DFT results

[PBEsol] ScInAlN3 (Cm): shortest distance from N to its first shell of neighbours = 1.884 Å, longest distance from N to its first shell of neighbours = 2.176 Å
[PBE] ordered Ge1.5Sn1.5N4 (Pm): shortest distance from N to its first shell of neighbours = 1.855 Å, longest distance from N to its first shell of neighbours = 2.091 Å
[r2SCAN] ordered Si2.5Ge0.5N4 (Cc): shortest distance from N to its first shell of neighbours = 1.715 Å, longest distance from N to its first shell of neighbours = 1.842 Å
[r2SCAN] Ga2Al2N3Sb (Pm): shortest distance from N to its first shell of neighbours = 1.819 Å, longest distance from N to its first shell of neighbours = 1.963 Å
[PBEsol] ZrNb2MoN4 (P2/m): shortest distance from N to its first shell of neighbours = 2.169 Å, longest distance from N to its first shell of neighbours = 2.271 Å
[PBEsol] Ta6CN5 (P2/m): shortest distance from N to its first shell of neighbours = 2.177 Å, longest distance from N to its first shell of neighbours = 2.225 Å
[PBEsol] Nb2NAsO (P2/m): shortest distance from N to its first shell of neighbours = 2.043 Å, longest distance from N to its first shell of neighbours = 2.043 Å
[PBE] In3Ga2AlN6 (Cm): shortest distance from N to its first shell of neighbours = 1.908 Å, longest distance from N to its first shell of neighbours = 2.240 Å
[PBE] In2GaAlN4 (Pm): shortest distance from N to its first shell of neighbours = 1.900 Å, longest distance from N to its first shell of neighbours = 2.205 Å
[PBE+D3(BJ)] SiGeN2F2 (Cmmm), at 6 GPa (remark: doubtful): shortest distance from N to its first shell of neighbours = 1.772 Å
[PBEsol] ordered In0.75Ga0.25N (Pm): shortest distance from N to its first shell of neighbours = 1.946 Å, longest distance from N to its first shell of neighbours = 2.200 Å
[PBE] ordered Ga0.5Al0.5N (Cm): shortest distance from N to its first shell of neighbours = 1.898 Å, longest distance from N to its first shell of neighbours = 1.975 Å